According to PBEsol0, H4 In4 K3 Rb1 Sb4 (R3m, rhombohedral) (remark: doubtful: it includes the strain energy of another functional's geometry) has an alloy formation enthalpy from the R3m parent compounds KInSbH and RbInSbH of 0.258 meV per atom.
At the PBEsol0 level, Rb3KIn4Sb4H4 (R3m) (remark: doubtful: it includes the strain energy of another functional's geometry) shows an alloy formation enthalpy from the R3m parent compounds KInSbH and RbInSbH of 0.245 meV per atom.